Calculated properties

When zinc incorporated on the aluminum sublattice in vanadium aluminum carbide MAX phase [No. 194] (25% Zn substitution) is calculated with PBE, the density of states N(E) averaged over approximately EF ± 0.4 eV is 0.583 states/eV per atom.
We ran LDA on the (100) surface plane of lanthanum manganese arsenide LaMnAs [No. 129] (10.0-Å-thick slab) and found that its electron work function is 2.92 eV.
We ran PBEsol on a nanosheet of indium aluminum telluride In5AlTe6 (remark: doubtful) and found that its conduction band minimum below the vacuum level is 3.72 eV.
When bromine incorporated on the tellurium sublattice in Cd3Se2Te [No. 164] (1 out of 4) is calculated with LDA (remark: doubtful: it includes the strain energy of another functional's geometry), the substitutional energy is -1.63 eV.